DFT results

| Compound | Case | Functional | Remark | Activation energy with respect to the adsorbed reactant [eV] | ETS relative to separated reactants [eV] | Reverse barrier from the adsorbed products [eV] | Energetic span of the reaction path, desorption included (largest rise from any state to a later one) [eV] |
|---|---|---|---|---|---|---|---|
| hydroxylated α-cristobalite SiO2(101) with 4.9 single silanols per nm² | reaction Ta-O-H* + HfCl4 → Ta-O-HfCl3* + HCl (next cycle's ligand exchange; following O-H* + TaCl5 → O-TaCl4* + HCl and then O-TaCl4* + H2O → O-TaCl3(OH)* + HCl and then O-TaCl3(OH)* + H2O → O-TaCl2(OH)2* + HCl and then O-TaCl2(OH)2* + H2O → O-TaCl(OH)3* + HCl and then O-TaCl(OH)3* + H2O → O-Ta(OH)4* + HCl; the grafted Ta is bonded to one O and one OH of the surface), slab model with a 1.63 nm² lateral cell | r2SCAN+rVV10 | this method missed its lab check on barriers; a higher saddle may lie on the way | 1.07 | -1.06 | 0.18 | 1.22 |